Formula & Symmetry & Functional & Result \\
\hline
Ta4NbRh & Cmmm & r2SCAN & minimum Ta–Nb interatomic distance 2.79 Å; minimum Ta–Rh interatomic distance 2.79 Å \\
Sc$_2$C & Pnnm & r2SCAN & minimum Sc–C interatomic distance 2.30 Å \\
BiHo$_2$Rb$_3$S$_6$ & C2/m & r2SCAN+rVV10 & minimum Ho–S interatomic distance 2.75 Å; minimum Bi–S interatomic distance 2.83 Å; minimum Rb–S interatomic distance 3.25 Å \\
InMgSc & P3m1 & r2SCAN & minimum Mg–In interatomic distance 2.96 Å; minimum Sc–In interatomic distance 2.96 Å; minimum Sc–Mg interatomic distance 3.07 Å \\
K3ReO5 & P3121 & r2SCAN & minimum Re–O interatomic distance 1.79 Å; minimum K–O interatomic distance 2.62 Å \\
La2NiAg & P21/m & r2SCAN & minimum Ag–Ag interatomic distance 2.88 Å; minimum Ni–Ni interatomic distance 2.89 Å; minimum La–Ni interatomic distance 2.94 Å \\
A15 Mo3Al & Pm-3n & r2SCAN & minimum Mo–Mo interatomic distance 2.47 Å; minimum Mo–Al interatomic distance 2.76 Å \\
BaCaSn2O6 & Pmn21 & r2SCAN & minimum Sn–O interatomic distance 2.06 Å; minimum Ca–O interatomic distance 2.44 Å; minimum Ba–O interatomic distance 2.61 Å \\
Pd$_3$IrHf$_4$ & Pm & r2SCAN & minimum Hf–Ir interatomic distance 2.69 Å; minimum Hf–Pd interatomic distance 2.71 Å \\
RhGaF$_6$ & C2/m & r2SCAN+rVV10 & minimum Ga–F interatomic distance 1.88 Å; minimum Rh–F interatomic distance 1.97 Å \\
PtLaSr & P4/mmm & r2SCAN & minimum La–Pt interatomic distance 2.94 Å; minimum Sr–Pt interatomic distance 3.09 Å \\
ZnNi$_2$V & Fm-3m & r2SCAN & minimum Ni–Zn interatomic distance 2.48 Å; minimum V–Ni interatomic distance 2.48 Å \\
UAg$_6$F$_{12}$ & R-3 & r2SCAN & minimum U–F interatomic distance 2.08 Å; minimum Ag–F interatomic distance 2.23 Å \\
Al$_5$ZnSc$_6$ & Cmmm & r2SCAN & minimum Sc–Zn interatomic distance 2.88 Å; minimum Sc–Al interatomic distance 2.90 Å \\
Bi$_2$GeO$_5$ & C2/c & r2SCAN & minimum Ge–O interatomic distance 1.75 Å; minimum Bi–O interatomic distance 2.21 Å \\
Ni$_2$Zr$_4$N & Fd-3m & r2SCAN & minimum Zr–N interatomic distance 2.27 Å; minimum Zr–Ni interatomic distance 2.70 Å \\